1. VIr2Pt6 [P-31m, no. 162]: r²SCAN density 20.03 g/cm³, ΔE vs. competing phases 87 meV/atom, cohesion energy 6.08 eV atom⁻¹, D(EF) 1.15 per eV per atom
2. Y2Si3 [Amm2, no. 38], (115)-oriented surface: r2SCAN+rVV10 surface formation energy 1.13 J/m2
3. CsAlSb4 [Pnma, no. 62]: HSE calculated Eg (with SOC) 0.79 eV, ΔE vs. competing phases -27 meV/atom
4. Mg9PtAu8Sn9 [I-4m2, no. 119]: r²SCAN formation enthalpy -0.50 eV atom⁻¹